Computed values

crystal & symmetry & case & method & average electron effective mass [mₑ] \\
\hline
YSc2N3 & Cmcm & -0.75% uniaxial strain along [010] & LDA & 0.35 \\